fcc Sn; LDA; DOS within ~0.2 eV of EF 0.508 states/eV per atom; mean Fermi velocity ⟨vF⟩ 15.71 10⁵ m/s
1T-TiSe2; LDA (VWN); DOS within ~0.2 eV of EF 0.330 states/eV per atom; mean Fermi velocity ⟨vF⟩ 4.247 10⁵ m/s
Pb2Mo3C3Sn2 in No. 156; rev-vdW-DF2; DOS within ~0.2 eV of EF 0.494 states/eV per atom
B2NSb in No. 160; LDA; DOS within ~0.2 eV of EF 0.201 states/eV per atom; mean Fermi velocity ⟨vF⟩ 4.135 10⁵ m/s
AsTe in No. 225; r2SCAN; DOS within ~0.2 eV of EF 0.496 states/eV per atom; mean Fermi velocity ⟨vF⟩ 15.45 10⁵ m/s
MoCo2 in Fd-3m, +2.4% biaxial strain in the (001) plane; PBE; DOS within ~0.2 eV of EF 1.553 states/eV per atom; spin polarization near the Fermi level -34.18 %; maximum spin magnetic moment on a single atom 0.837 μB
BaVO2S in No. 25, uniaxial strain ε = +0.75% along [010]; PBE; DOS within ~0.2 eV of EF 0.404 states/eV per atom; spin polarization near the Fermi level 86.08 %; maximum spin magnetic moment on a single atom 0.904 μB; uniaxial stress (+ tensile, − compressive) 0.500 GPa
LiAg7 in No. 225, uniaxial strain ε = +1.6% along [110]; LDA; DOS within ~0.2 eV of EF 0.274 states/eV per atom; strain energy 1.407 meV atom⁻¹; uniaxial stress (+ tensile, − compressive) 1.699 GPa
ZrNbF6 in No. 225; PBEsol; DOS within ~0.2 eV of EF 0.974 states/eV per atom
NaAg in No. 227; PBE; DOS within ~0.2 eV of EF 0.301 states/eV per atom; mean Fermi velocity ⟨vF⟩ 9.091 10⁵ m/s; direction-averaged ωp 5.840 eV; mean ρ0 × λ over crystal directions 14.43 10⁻¹⁶ Ω m²
NbW in No. 65; LDA; DOS within ~0.2 eV of EF 0.634 states/eV per atom; mean Fermi velocity ⟨vF⟩ 7.429 10⁵ m/s
NbMoS2Se2 in P-6m2; LDA; DOS within ~0.2 eV of EF 0.485 states/eV per atom